compound & case & method & remark & transition level below conduction band (0/-1) [eV] \\
\hline
interstitial O2 molecule in InGaZnO4 (amorphous, 270 K/ps cooling) & site next to a void, relaxing at q = 0 to triplet O2 with one O–In bond of 2.52 Å and no metal bond on the other O & DFT-r2SCAN & a learned potential made the glass; not checked against measurements, and a related check on crystals missed; one site in one model & 0.44 \\